DFT results

1. AlGaP$_2$ (I$\bar{4}$2d): r2SCAN average volume per atom 20.4 Å3/atom